According to transition-state theory on optB88-vdW//r2SCAN+rVV10, MoCl5 adsorbed on a full inhibitor layer of butyl(dimethylamino)dimethylsilane (bound by SiMe2(nBu)(NMe2) + H* → SiC6H15* + C2H7N; 2.1 per nm²) on amorphous SiO$_{2}$ film surface with an areal OH density of 4.1/nm² (1.45 nm² cell) (remark: not checked against measurements; one patch of a glass that a learned potential made; the slab has a lower form; with estimated vibrations) has an Arrhenius activation energy of molecular desorption at 400 °C of 0.73 eV, a base-10 logarithm of the rate constant for desorption of the intact molecule in s⁻¹ at 250 °C of 9.5, a base-10 logarithm of the rate constant for desorption of the intact molecule in s⁻¹ at 400 °C of 11.1 and a base-10 logarithm of the rate constant for desorption of the intact molecule in s⁻¹ at 550 °C of 12.1.